At the r2SCAN+rVV10 level, monoclinic rhodium bromide [C2/m] shows a mean phonon frequency ⟨ω⟩ for Rh atoms of 197 cm⁻¹ and a mean phonon frequency ⟨ω⟩ for Br atoms of 138 cm⁻¹. At the DFT (r2SCAN) level, hexagonal Ca3SbBO3 [P63/mmc] shows a mean phonon frequency ⟨ω⟩ for Ca atoms of 191 cm⁻¹, a mean phonon frequency ⟨ω⟩ for Sb atoms of 102 cm⁻¹, a mean phonon frequency ⟨ω⟩ for B atoms of 902 cm⁻¹ and a mean phonon frequency ⟨ω⟩ for O atoms of 459 cm⁻¹. According to r2SCAN+U, SrZnNi(PO4)2 [P-1] has a mean phonon frequency ⟨ω⟩ for Sr atoms of 128 cm⁻¹, a mean phonon frequency ⟨ω⟩ for Zn atoms of 179 cm⁻¹, a mean phonon frequency ⟨ω⟩ for Ni atoms of 220 cm⁻¹, a mean phonon frequency ⟨ω⟩ for P atoms of 638 cm⁻¹ and a mean phonon frequency ⟨ω⟩ for O atoms of 512 cm⁻¹. According to r2SCAN+U+rVV10, monoclinic CsFeI3 [C2/c] has a mean phonon frequency ⟨ω⟩ for Cs atoms of 42 cm⁻¹, a mean phonon frequency ⟨ω⟩ for Fe atoms of 126 cm⁻¹ and a mean phonon frequency ⟨ω⟩ for I atoms of 72 cm⁻¹. At the DFT (r2SCAN) level, tetragonal ErBi2O4Cl [P4/mmm] shows a mean phonon frequency ⟨ω⟩ for Er atoms of 127 cm⁻¹, a mean phonon frequency ⟨ω⟩ for Bi atoms of 117 cm⁻¹, a mean phonon frequency ⟨ω⟩ for O atoms of 403 cm⁻¹ and a mean phonon frequency ⟨ω⟩ for Cl atoms of 119 cm⁻¹. According to r2SCAN+U, trigonal NiInGaF6 [P312] has a mean phonon frequency ⟨ω⟩ for Ni atoms of 230 cm⁻¹, a mean phonon frequency ⟨ω⟩ for In atoms of 52 cm⁻¹, a mean phonon frequency ⟨ω⟩ for Ga atoms of 251 cm⁻¹ and a mean phonon frequency ⟨ω⟩ for F atoms of 299 cm⁻¹. At the DFT (r2SCAN) level, monoclinic Cu2HgSiTe2S2 [C2] shows a mean phonon frequency ⟨ω⟩ for Cu atoms of 111 cm⁻¹, a mean phonon frequency ⟨ω⟩ for Hg atoms of 58 cm⁻¹, a mean phonon frequency ⟨ω⟩ for Si atoms of 337 cm⁻¹, a mean phonon frequency ⟨ω⟩ for Te atoms of 118 cm⁻¹ and a mean phonon frequency ⟨ω⟩ for S atoms of 255 cm⁻¹. According to DFT (r2SCAN), orthorhombic strontium thioaluminate [Fddd] has a mean phonon frequency ⟨ω⟩ for Sr atoms of 102 cm⁻¹, a mean phonon frequency ⟨ω⟩ for Al atoms of 334 cm⁻¹ and a mean phonon frequency ⟨ω⟩ for S atoms of 248 cm⁻¹. According to DFT (r2SCAN), orthorhombic SrCu2O3 [Cmmm] has a mean phonon frequency ⟨ω⟩ for Sr atoms of 141 cm⁻¹, a mean phonon frequency ⟨ω⟩ for Cu atoms of 220 cm⁻¹ and a mean phonon frequency ⟨ω⟩ for O atoms of 381 cm⁻¹. At the r2SCAN+rVV10 level, monoclinic C2H6ClCuSe [P21/c] shows a mean phonon frequency ⟨ω⟩ for Cu atoms of 115 cm⁻¹, a mean phonon frequency ⟨ω⟩ for C atoms of 642 cm⁻¹, a mean phonon frequency ⟨ω⟩ for H atoms of 1615 cm⁻¹, a mean phonon frequency ⟨ω⟩ for Se atoms of 178 cm⁻¹ and a mean phonon frequency ⟨ω⟩ for Cl atoms of 147 cm⁻¹. At the r2SCAN+rVV10 level, rock-salt strontium polonide shows a mean phonon frequency ⟨ω⟩ for Sr atoms of 102 cm⁻¹ and a mean phonon frequency ⟨ω⟩ for Po atoms of 66 cm⁻¹. According to DFT (r2SCAN), orthorhombic yttrium(III) fluoride [Pnma] has a mean phonon frequency ⟨ω⟩ for Y atoms of 197 cm⁻¹ and a mean phonon frequency ⟨ω⟩ for F atoms of 300 cm⁻¹. According to DFT (r2SCAN), YZnAsO [P4/nmm] has a mean phonon frequency ⟨ω⟩ for Y atoms of 168 cm⁻¹, a mean phonon frequency ⟨ω⟩ for Zn atoms of 136 cm⁻¹, a mean phonon frequency ⟨ω⟩ for As atoms of 151 cm⁻¹ and a mean phonon frequency ⟨ω⟩ for O atoms of 418 cm⁻¹. At the DFT (r2SCAN) level, monoclinic Cu2MnSnSe2S2 [C2] shows a mean phonon frequency ⟨ω⟩ for Cu atoms of 112 cm⁻¹, a mean phonon frequency ⟨ω⟩ for Mn atoms of 157 cm⁻¹, a mean phonon frequency ⟨ω⟩ for Sn atoms of 137 cm⁻¹, a mean phonon frequency ⟨ω⟩ for Se atoms of 151 cm⁻¹ and a mean phonon frequency ⟨ω⟩ for S atoms of 257 cm⁻¹. According to r2SCAN+rVV10, GeSeS [P21/c] has a mean phonon frequency ⟨ω⟩ for Ge atoms of 206 cm⁻¹, a mean phonon frequency ⟨ω⟩ for Se atoms of 141 cm⁻¹ and a mean phonon frequency ⟨ω⟩ for S atoms of 250 cm⁻¹. According to DFT (r2SCAN), tetragonal GaAlTeO6 [P42nm] has a mean phonon frequency ⟨ω⟩ for Ga atoms of 241 cm⁻¹, a mean phonon frequency ⟨ω⟩ for Al atoms of 406 cm⁻¹, a mean phonon frequency ⟨ω⟩ for Te atoms of 271 cm⁻¹ and a mean phonon frequency ⟨ω⟩ for O atoms of 513 cm⁻¹.